Computed values

Task: estimate the HSE result for a neutral strontium vacancy (VSr) in tetragonal AgLa₂Sr (P4mm) (32 atoms/cell).
Answer: density of electronic states g(E) within roughly 0.4 eV on either side of the Fermi level 0.955 states/eV per atom

Task: estimate the r²SCAN result for rhombohedral Nb₂CSb (112̄0) (R3̄m) (9.8 Å thick film).
Answer: surface energy per unit area 1.91 J m-2

Q: What does GGA-PBEsol give for orthorhombic Ga₂InP₃ (Pmn2₁)?
A: The calculated largest Eg near the Fermi energy is 1.111 eV and the calculated gap between the highest occupied and lowest unoccupied levels is 1.111 eV.

Task: estimate the vdW-DF-C09 result for rhombohedral ZnCuPdCa (112̄0) (R3m) (8.5 Å thick film).
Answer: WF 3.41 eV

Task: estimate the BLYP result for SrMgRh4 (F-43m).
Answer: density of electronic states g(E) within roughly 0.4 eV on either side of the Fermi level 1.102 states/eV per atom

Q: What does r²SCAN give for tetragonal CdBeO₂ (I4̄2d)?
A: The atomic volume is 10.4 Å³ per atom.

Task: estimate the r2SCAN+SOC result for Mg substituting for Ag in Pt3Ag (P-6m2) (1 in 9) (remark: doubtful: it includes the strain energy of another functional's geometry).
Answer: energy of substitution -1.62 eV

Q: What does vdW-DF-cx give for tetragonal V₅S₄ (I4/m)?
A: The density of electronic states g(E) within roughly 0.4 eV on either side of the Fermi level is 0.607 states/eV per atom.

Q: What does GGA-PBEsol give for the (010) surface of Ga2AlBAs4 (Cm) (7.7 Å film)?
A: The EA is 4.35 eV.

Q: What does HISS give for tetragonal Ni₈Mo (100) (I4/mmm) (11.2 Å thick film)?
A: The calculated VBM–CBM gap is 0.00 eV.

Q: What does r²SCAN give for the (110) surface of Ba2LaAu (P4mm) (11.1 Å film)?
A: The surface energy per unit area is 0.44 J m-2.

Task: estimate the DFT-LDA result for monoclinic ZnCaBa (010) (C2/m) (8.9 Å thick film) (remark: doubtful: it includes the strain energy of another functional's geometry).
Answer: surface energy per unit area 0.82 J m-2

Task: estimate the r2SCAN+SOC result for tetragonal Ir₂SrSi₂ (I4/mmm).
Answer: atomic volume 17.8 Å³ per atom

Task: estimate the GGA-PBEsol result for monoclinic In₂CuPd₈ (100) (C2/m) (20.0 Å thick film).
Answer: calculated VBM–CBM gap 0.00 eV

Q: What does r2SCAN+rVV10 give for the (11-20) surface of BaLaTe2 (R-3m) (9.3 Å film)?
A: The surface energy per unit area is 0.77 J m-2.

Task: estimate the PET-OMat-S (machine-learned potential) result for tetragonal Ni₂CoV₃ (P4/mmm) (remark: without LO-TO splitting).
Answer: maximum zone-center phonon frequency (no LO-TO splitting) 283 1/cm

Task: estimate the SCAN+rVV10 result for Ag substituting for Ni (site 1 of 4) in FeNi7 (P-6m2) (14.3% Ag).
Answer: density of electronic states g(E) within roughly 0.4 eV on either side of the Fermi level 0.856 states/eV per atom, electron spin polarization in an energy window around EF -66.55 %, total spin moment per cell 7.325 μB and max. atomic spin moment ms 2.816 μB

Q: What does HSE give for tetragonal ordered Cs₀.₅Rb₀.₅SrSb (P4mm)?
A: The calculated VBM–CBM gap is 1.71 eV.

Q: What does GGA-PBEsol give for hexagonal InPd₃ (0001) (P6₃/mmc) (9.1 Å thick film)?
A: The WF is 4.95 eV.

Q: What does r2SCAN+rVV10 give for the (100) surface of ZrCoSi (Pnma) (6.4 Å film)?
A: The surface energy per unit area is 2.61 J m-2.

Q: What does GGA-PBEsol give for monoclinic InAg₂Au₆ (010) (C2/m) (4.2 Å thick film)?
A: The surface energy per unit area is 1.07 J m-2.

Q: What does LMBJ give for a substitutional iridium impurity at the hafnium site (IrHf) in tetragonal HfO₂ (1 in every 8 substituted)?
A: The total spin moment per cell is 1 μB and the max. atomic spin moment ms is 0.811 μB.

Q: What does r2SCAN+rVV10 give for tetragonal Ag₃MnSe₄ (100) (I4̄2m) (5.8 Å thick film)?
A: The WF is 5.45 eV.

Task: estimate the GGA-PBEsol result for tetragonal Al₃FeMn₂ (101) (P4/mmm) (8.1 Å thick film).
Answer: density of electronic states g(E) within roughly 0.2 eV on either side of the Fermi level 0.828 states/eV per atom, electron spin polarization in an energy window around EF -54.39 % and max. atomic spin moment ms 3.507 μB

Task: estimate the r²SCAN result for a neutral barium vacancy (VBa) (20-fold site) in monoclinic In₇Au₂Ba₃ (C2/m) (36-atom cell, chemical potentials of the pure elements) (remark: doubtful: it includes the strain energy of another functional's geometry).
Answer: E_form 3.25 eV

Task: estimate the HISS+SOC result for monoclinic Ag₃RbTe₂ (110) (C2/m) (4.3 Å thick film).
Answer: calculated min. direct gap 2.887 eV

Q: What does HSE give for a substitutional arsenic impurity at the tellurium site (AsTe) (site 1 of 2) in orthorhombic ordered Cd₀.₅Hg₀.₅Se₀.₂₅Te₀.₇₅ (Pmm2) (1 in every 12 substituted)?
A: The calculated largest Eg near the Fermi energy is 0.523 eV and the calculated gap between the highest occupied and lowest unoccupied levels is 0.000 eV.

Q: What does GGA-PBEsol give for the (100) surface of Rb2NiAs2 (Cmcm) (6.8 Å film)?
A: The mean nearest-neighbour distance is 2.672 Å, the film thickness (nucleus to nucleus) is 5.273 Å and the minimum interatomic distance is 2.305 Å.

Q: What does HSE12s give for a neutral tantalum vacancy (VTa) in tetragonal Al₅Ta₄ (I4/mmm) (27 atoms/cell)?
A: The density of electronic states g(E) within roughly 0.4 eV on either side of the Fermi level is 0.382 states/eV per atom.

Q: What does HSEsol give for a neutral scandium-on-barium antisite (ScBa) in cubic PbScBa₂O₆ (Fm3̄m) (30 atoms/cell)?
A: The density of electronic states g(E) within roughly 0.4 eV on either side of the Fermi level is 0.544 states/eV per atom.

Task: estimate the HSE result for rhombohedral Mo₃V₃Si₂ (R32).
Answer: calculated VBM–CBM gap 0.00 eV

Q: What does GGA-PBEsol give for the (101) surface of Cu2CoBr4 (I-42m) (14.8 Å film)?
A: The magnetization M is 0.43 Bohr magnetons per atom.